DFT results

DFT (r2SCAN) gives Ti8V4PdAu3 (No. 8) a ρ of 8.608 g cm⁻³, an average distance from each atom to its closest neighbor of 2.551 angstrom, a unit cell dimension a of 9.947 angstrom, a lattice parameter b of 9.998 angstrom, a c of 7.030 angstrom and a conventional-cell β of 134.9 deg.
DFT-PBEsol predicts that a (10-10)-oriented film of CaAuSb (thickness ~8 Å, Hg replacing the outermost Au atoms) has a calculated VBM–CBM gap of 0.00 eV.
rVV10 predicts that a sheet of MgAu2F8 (C2/m) (1 layer) has an electron affinity χ of 6.49 eV.
hybrid DFT (HSE06) predicts that SrScCuTe3(010) surface (No. 11) (t_film = 8.4 Å) has an average distance from each atom to its closest neighbor of 2.755 angstrom, a distance between the top and bottom atomic planes of the slab of 7.515 angstrom and a shortest interatomic distance of 2.552 angstrom.